HfSnTeS3 (Pm) was studied in DFT (LDA), where its volume per atom equals 24 A^3/atom.